Simulation summary

| crystal | case | method | remark | stable charge across the gap of Si0.75Ge0.25 [e] |
|---|---|---|---|---|
| Si dangling bond (backed by two Si and one O) with added Cl near the interface of SiO2 on Si0.75Ge0.25(001) strained to Si | in the Si0.75Ge0.25, 0.8 Å away from interface 2 | HSE06 hybrid DFT | one site in one model; shallow levels aren't counted; a lower structure may be missing | 0.00 |